r2SCAN meta-GGA run on As2HfS2Zr (Imm2, orthorhombic) finished: resistivity–mean free path product along the worst axis = 206 ×10⁻¹⁶ Ω m²
r2SCAN meta-GGA run on VRu2Ir (Ama2) finished: resistivity–mean free path product along the worst axis = 12.1 ×10⁻¹⁶ Ω m², spin polarisation of the current = 16 %
r2SCAN meta-GGA run on LiO20Pa9 (P-1, triclinic) finished: resistivity–mean free path product along the worst axis = 122 ×10⁻¹⁶ Ω m², spin polarisation of the current = 100 %
r2SCAN meta-GGA run on Au11BaGa (C2/m, monoclinic) finished: resistivity–mean free path product along the worst axis = 24.0 ×10⁻¹⁶ Ω m²
r2SCAN meta-GGA run on B2La4N5 (C2/m, monoclinic) finished: resistivity–mean free path product along the worst axis = 184 ×10⁻¹⁶ Ω m²
r2SCAN meta-GGA run on Ga2Pd3Y (P6/mmm, hexagonal) finished: resistivity–mean free path product along the worst axis = 17.1 ×10⁻¹⁶ Ω m²
r2SCAN meta-GGA run on Bi3ScO7 (C2221) finished: resistivity–mean free path product along the worst axis = 778 ×10⁻¹⁶ Ω m²
r2SCAN meta-GGA run on Ga2La3Mg (P-3m1, trigonal) finished: resistivity–mean free path product along the worst axis = 35.6 ×10⁻¹⁶ Ω m²
r2SCAN meta-GGA run on C3Mo4Sn3Ti2 (C2/c, monoclinic) finished: resistivity–mean free path product along the worst axis = 23.6 ×10⁻¹⁶ Ω m²
r2SCAN meta-GGA run on Ca3Ni2 (Cmmm, orthorhombic) finished: resistivity–mean free path product along the worst axis = 41.0 ×10⁻¹⁶ Ω m²
r2SCAN meta-GGA run on CuPt9Sn2 (P4/mmm, tetragonal) finished: resistivity–mean free path product along the worst axis = 21.3 ×10⁻¹⁶ Ω m²
r2SCAN meta-GGA run on Ca2Pd4Sn3 (Cmce) finished: resistivity–mean free path product along the worst axis = 21.2 ×10⁻¹⁶ Ω m²
r2SCAN+rVV10 run on La6AsP3Se2 (C2/m) finished: resistivity–mean free path product along the worst axis = 27.2 ×10⁻¹⁶ Ω m²
r2SCAN+rVV10 run on BaAgSn2S6 (C2/c) finished: resistivity–mean free path product along the worst axis = 136 ×10⁻¹⁶ Ω m²
r2SCAN meta-GGA run on Ni2Pt (C2/m, monoclinic) finished: resistivity–mean free path product along the worst axis = 9.22 ×10⁻¹⁶ Ω m², spin polarisation of the current = 32 %
r2SCAN meta-GGA run on Al4BaMg8 (I4/mmm, tetragonal) finished: resistivity–mean free path product along the worst axis = 23.4 ×10⁻¹⁶ Ω m²
r2SCAN meta-GGA run on Mo13Ta2 (P-1, triclinic) finished: resistivity–mean free path product along the worst axis = 10.1 ×10⁻¹⁶ Ω m²
r2SCAN+U+rVV10 run on CaI8Mn2Rb (P-3, trigonal) finished: resistivity–mean free path product along the worst axis = 151 ×10⁻¹⁶ Ω m², spin polarisation of the current = 100 %
r2SCAN meta-GGA run on YPd2Zn2 (P21/m) finished: resistivity–mean free path product along the worst axis = 18.7 ×10⁻¹⁶ Ω m²
r2SCAN meta-GGA run on Fe2HfNb (P4/mmm, tetragonal) finished: resistivity–mean free path product along the worst axis = 14.1 ×10⁻¹⁶ Ω m²
r2SCAN meta-GGA run on BaPdSi3 (I4mm, tetragonal) finished: resistivity–mean free path product along the worst axis = 24.5 ×10⁻¹⁶ Ω m²
r2SCAN meta-GGA run on Mg2Ir2Al (Immm) finished: resistivity–mean free path product along the worst axis = 22.3 ×10⁻¹⁶ Ω m²
r2SCAN meta-GGA run on BaMg5Zn2 (Immm, orthorhombic) finished: resistivity–mean free path product along the worst axis = 18.6 ×10⁻¹⁶ Ω m²
r2SCAN+rVV10 run on AsBiCa2Ga (P2_1/m, monoclinic) finished: resistivity–mean free path product along the worst axis = 81.4 ×10⁻¹⁶ Ω m²